Computed values

[DFT-PBEsol] Cs3ClBr2 (space group P-3m1) (remark: without LO-TO splitting): highest-frequency Γ mode without LO–TO splitting = 122 1/cm
[DFT (r2SCAN)] C15 Co2Zr (remark: without LO-TO splitting): highest-frequency Γ mode without LO–TO splitting = 305 1/cm
[PET-OMat-S (machine-learned potential)] AgTaNbSb3 (space group I212121) (remark: without LO-TO splitting): highest-frequency Γ mode without LO–TO splitting = 220 1/cm
[PET-OMat-S+D3(BJ) (machine-learned potential)] Sn3HfS8 (space group P3m1) (remark: without LO-TO splitting): highest-frequency Γ mode without LO–TO splitting = 360 1/cm